MoP in P-6m2, free-standing 0.65 nm thick (11-20) film, 4 atomic layers, with 5.6 N atoms/nm² adsorbed in an ordered layer on the top face, 300 K, current along [0001] by RPBE on rescaled r2SCAN geometries (remark: not checked against measurements; functionals differ widely on its moments) => ballistic conductance per width 5.34 G₀/nm, ballistic conductance per cross-sectional area 0.636 ×10¹⁵ S/m², ratio to the bulk's ballistic conductance per area 0.863, ratio to the bulk's conductivity (at the same constant relaxation time) 0.310, share of the ballistic conductance in the majority spin channel 44 %, ratio to the clean film's ballistic conductance (along the same crystal direction) 0.987
Al3Zr in I4/mmm, free-standing 0.71 nm thick (110) film, D023 structure, 5 atomic layers, both faces Al-terminated, 300 K, current along [1-10] by PBEsol on rescaled r2SCAN geometries (remark: not checked against measurements) => ballistic conductance per width 4.03 G₀/nm, ballistic conductance per cross-sectional area 0.443 ×10¹⁵ S/m², ratio to the bulk's ballistic conductance per area 1.02, ratio to the bulk's conductivity (at the same constant relaxation time) 0.517
cubic platinum (Pt) in Fm-3m, cubic, freestanding (111) thin film (t = 1.13 nm), 5 atomic layers, with 7.5 H atoms/nm² adsorbed in an ordered layer on the top face, 300 K, current along [1-21] by PBEsol + non-self-consistent spin-orbit coupling (remark: not checked against measurements) => ballistic conductance per width 20.6 G₀/nm, ballistic conductance per cross-sectional area 1.41 ×10¹⁵ S/m², ratio to the bulk's ballistic conductance per area 0.796, ratio to the bulk's conductivity (at the same constant relaxation time) 0.634, ratio to the clean film's ballistic conductance (along the same crystal direction) 0.930
hexagonal titanium (Ti) in P6_3/mmc, hexagonal, freestanding (0001) thin film (t = 1.86 nm), 8 atomic layers, 300 K, current along [11-20] by r2SCAN (remark: not checked against measurements; magnetic here, unlike the bulk, perhaps spuriously; functionals differ widely on its moments) => ballistic conductance per width 13.2 G₀/nm, ballistic conductance per cross-sectional area 0.550 ×10¹⁵ S/m², ratio to the bulk's ballistic conductance per area 0.899, ratio to the bulk's conductivity (at the same constant relaxation time) 0.815, share of the ballistic conductance in the majority spin channel 58 %
tetragonal diplatinum silicide (Pt2Si) in I4/mmm, tetragonal, freestanding (112) thin film (t = 0.2 nm), 1 atomic layer, 300 K, current along [1-10] by RPBE on rescaled r2SCAN geometries (remark: not checked against measurements) => ballistic conductance per width 3.00 G₀/nm, ballistic conductance per cross-sectional area 1.13 ×10¹⁵ S/m², ratio to the bulk's ballistic conductance per area 2.12, ratio to the bulk's conductivity (at the same constant relaxation time) 2.24
orthorhombic titanium disilicide (TiSi2) in Fddd, orthorhombic, freestanding (111) thin film (t = 1.24 nm), with a the shortest axis and c the longest, 20 atomic layers, both faces Si-terminated and cut 0.28 Å above the next Si layer, with 4.4 F atoms/nm² adsorbed in an ordered layer on the top face, 300 K, current along [1-10] by r2SCAN (remark: not checked against measurements) => ballistic conductance per width 6.73 G₀/nm, ballistic conductance per cross-sectional area 0.420 ×10¹⁵ S/m², ratio to the bulk's ballistic conductance per area 0.676, ratio to the bulk's conductivity (at the same constant relaxation time) 0.296
hexagonal tungsten carbide (WC) in P-6m2, hexagonal, freestanding (0001) thin film (t = 0.71 nm), 5 atomic layers, both faces W-terminated, with 6.8 N atoms/nm² adsorbed in an ordered layer on the top face, 300 K, current along [11-20] by r2SCAN (remark: not checked against measurements) => ballistic conductance per width (Fermi level shifted by -0.2 eV) 7.04 G₀/nm, ballistic conductance per width (Fermi level shifted by -0.1 eV) 6.82 G₀/nm, ballistic conductance per width (Fermi level shifted by +0.1 eV) 5.01 G₀/nm, ballistic conductance per width (Fermi level shifted by +0.2 eV) 4.16 G₀/nm
cubic osmium monosilicide (OsSi) in Pm-3m, cubic, freestanding (110) thin film (t = 1.25 nm), 6 atomic layers, 300 K, current along [001] by PBEsol + non-self-consistent spin-orbit coupling on rescaled r2SCAN geometries (remark: not checked against measurements) => ballistic conductance per width 9.75 G₀/nm, ballistic conductance per cross-sectional area 0.606 ×10¹⁵ S/m², ratio to the bulk's ballistic conductance per area 1.71, ratio to the bulk's conductivity (at the same constant relaxation time) 1.06
orthorhombic platinum silicide (PtSi) in Pnma, orthorhombic, freestanding (001) thin film (t = 1.79 nm), 24 atomic layers, both faces Si-terminated and cut 0.66 Å above the next Pt layer, 300 K, current along [010] by RPBE on rescaled r2SCAN geometries (remark: not checked against measurements) => ballistic conductance per width (Fermi level shifted by -0.2 eV) 12.0 G₀/nm, ballistic conductance per width (Fermi level shifted by -0.1 eV) 11.0 G₀/nm, ballistic conductance per width (Fermi level shifted by +0.1 eV) 9.76 G₀/nm, ballistic conductance per width (Fermi level shifted by +0.2 eV) 9.56 G₀/nm
cubic Al2Sc in Fd-3m, cubic, freestanding (111) thin film (t = 1.96 nm), 17 atomic layers, both faces Al-terminated and cut 1.64 Å above the next Sc layer, 300 K, current along [10-1] by PBEsol on rescaled r2SCAN geometries (remark: not checked against measurements) => ballistic conductance per width 10.7 G₀/nm, ballistic conductance per cross-sectional area 0.425 ×10¹⁵ S/m², ratio to the bulk's ballistic conductance per area 0.781, ratio to the bulk's conductivity (at the same constant relaxation time) 0.657
cubic OsAl in Pm-3m, cubic, freestanding (110) thin film (t = 0.64 nm), 3 atomic layers, 300 K, current along [1-10] by RPBE on rescaled r2SCAN geometries (remark: not checked against measurements) => ballistic conductance per width (Fermi level shifted by -0.2 eV) 8.03 G₀/nm, ballistic conductance per width (Fermi level shifted by -0.1 eV) 7.70 G₀/nm, ballistic conductance per width (Fermi level shifted by +0.1 eV) 8.91 G₀/nm, ballistic conductance per width (Fermi level shifted by +0.2 eV) 7.68 G₀/nm
PdSi in Pnma, free-standing 1.84 nm thick (001) film, 24 atomic layers, both faces Si-terminated and cut 0.73 Å above the next Pd layer, 300 K, current along [010] by RPBE on rescaled r2SCAN geometries (remark: not checked against measurements) => ballistic conductance per width (Fermi level shifted by -0.2 eV) 12.1 G₀/nm, ballistic conductance per width (Fermi level shifted by -0.1 eV) 11.3 G₀/nm, ballistic conductance per width (Fermi level shifted by +0.1 eV) 10.9 G₀/nm, ballistic conductance per width (Fermi level shifted by +0.2 eV) 10.8 G₀/nm
trigonal Pt2Al3 in P-3m1, trigonal, freestanding (01-12) thin film (t = 1.48 nm), 21 atomic layers, 300 K, current along [2-1-10] by RPBE on rescaled r2SCAN geometries (remark: not checked against measurements) => ballistic conductance per width (Fermi level shifted by -0.2 eV) 9.63 G₀/nm, ballistic conductance per width (Fermi level shifted by -0.1 eV) 10.2 G₀/nm, ballistic conductance per width (Fermi level shifted by +0.1 eV) 7.85 G₀/nm, ballistic conductance per width (Fermi level shifted by +0.2 eV) 7.21 G₀/nm
TaN in Fm-3m, free-standing 1.1 nm thick (100) film, 5 atomic layers, 300 K, current along [011] by RPBE on rescaled r2SCAN geometries (remark: not checked against measurements) => ballistic conductance per width (Fermi level shifted by -0.2 eV) 15.8 G₀/nm, ballistic conductance per width (Fermi level shifted by -0.1 eV) 16.1 G₀/nm, ballistic conductance per width (Fermi level shifted by +0.1 eV) 16.6 G₀/nm, ballistic conductance per width (Fermi level shifted by +0.2 eV) 16.2 G₀/nm
CuAl2 in I4/mcm, free-standing 4.8 nm thick (110) film, 45 atomic layers, both faces Al-terminated and cut 1.35 Å above the next Al layer, 300 K, current along [1-1-1] by PBEsol on rescaled r2SCAN geometries (remark: not checked against measurements) => ballistic conductance per width (Fermi level shifted by -0.2 eV) 49.0 G₀/nm, ballistic conductance per width (Fermi level shifted by -0.1 eV) 49.0 G₀/nm, ballistic conductance per width (Fermi level shifted by +0.1 eV) 48.8 G₀/nm, ballistic conductance per width (Fermi level shifted by +0.2 eV) 47.6 G₀/nm
cubic platinum dialuminide (PtAl2) in Fm-3m, cubic, freestanding (110) thin film (t = 2.92 nm), 14 atomic layers, 300 K, current along [1-10] by PBEsol on rescaled r2SCAN geometries (remark: not checked against measurements) => ballistic conductance per width 26.2 G₀/nm, ballistic conductance per cross-sectional area 0.696 ×10¹⁵ S/m², ratio to the bulk's ballistic conductance per area 0.782, ratio to the bulk's conductivity (at the same constant relaxation time) 0.637